Simulation summary

Compound & Space group & Case & measured & Method & Remark & Result \\
\hline
(11-20) wurtzite AlAs surface & - & 12.0-Å-thick slab & bulk AlAs (zinc blende, F-43m): band gap 2.2 eV (300 K) & PBE & - & calculated bandgap 1.63 eV \\
ordered YTa0.5Nb0.5O4 & #5 & - & - & r2SCAN & - & volume 12.3 Å^3/atom \\
Ga5AlN6 & #8 & oxygen-on-nitrogen substitution (O_N) (site 3 of 6), substituted fraction x = 1/18 & - & LDA & doubtful: it includes the strain energy of another functional's geometry & energy of substitution -0.75 eV \\
ordered Hf0.5Zr0.5O2 & #115 & neutral oxygen vacancy (V_O) (next to 2 Hf), calculated in a cell of 24 atoms & - & AM05 & - & calculated largest spacing between adjacent energy levels near the Fermi level 2.699 eV; calculated occupied-unoccupied gap 1.208 eV \\
ordered InP0.6As0.4 & #8 & neutral interstitial hydrogen atom (H_i), calculated in a cell of 30 atoms & - & WC & - & calculated occupied-unoccupied gap 0.000 eV \\
InSb & - & germanium-on-antimony substitution (Ge_Sb), substituted fraction x = 1/16 & - & r2SCAN+rVV10 & doubtful & energy of substitution 0.77 eV \\
ordered Ge0.0625Si0.9375 & #156 & neutral silicon self-interstitial (Si_i), calculated in a cell of 48 atoms & - & HSE06 & doubtful & total spin moment per cell 0.500 μB; max. atomic spin moment m_s 0.091 μB \\
Ba2Zr6BCl17 & #87 & selenium-on-chlorine substitution (Se_Cl) (site 4 of 4), substituted fraction x = 1/17 & - & PBEsol & - & cell length a 11.48 Å; unit cell dimension c 9.962 Å; average nearest-neighbor distance at the 2-coordinate dopant site 2.596 Å; relative change in mean atomic volume 0.731 % \\
fluorite-type CoSi2 & Fm-3m & (110) surface, 9.4 Å film & - & revPBE & doubtful: it includes the strain energy of another functional's geometry & specific surface energy 1.59 J/m^2 \\
(11-20) SnGe2SeTe2 surface & #156 & 4.1-Å-thick slab & - & HSE06 & - & calculated direct gap E_g,dir 1.210 eV \\
MgZn2S3 & Cm & (010) surface, 5.7 Å film & - & HSE06@PBE & - & EA 2.76 eV \\
Mg6ZnO7 & #166 & chlorine-on-oxygen substitution (Cl_O) (site 2 of 4), 14.3% Cl doping & - & PBEsol+D3 & - & calculated occupied-unoccupied gap 0.000 eV \\
ordered Hf0.5Ti0.5O2 & #7 & neutral titanium-on-hafnium antisite (Ti_Hf), relative to the pure elements, supercell of 24 atoms & - & SevenNet-0 (machine-learned potential) & doubtful: it relaxed to a cell whose proportions differ from the given one's by over 8% & E_f 1.66 eV \\
YScInN3 & #156 & lead-on-indium substitution (Pb_In), substituted fraction x = 1/4 & - & PBEsol & doubtful: the moment doesn't fit the electron count, so bands are partly filled on this k-mesh & total spin moment per cell 0.524 μB; max. atomic spin moment m_s 0.114 μB \\
Ti2Mo2CN & #44 & - & - & PET-OMat-S (machine-learned potential) & - & compression modulus 184 GPa \\
Ga4B2Sb3P3 & #1 & - & - & PET-MAD-S 1.6 (machine-learned potential) & - & Hill-averaged shear modulus G_H 54.13 GPa; Hill-averaged Young's modulus 131.8 GPa; largest normal-mode wavenumber at the simulation cell's Brillouin-zone center 623.2 cm⁻¹; Ga2BP3–Ga2BSb3 mixing energy (Cc endmembers as reference) 104.0 meV/atom; VRH Poisson's ratio 0.217; Vickers hardness (empirical model) 8.173 GPa \\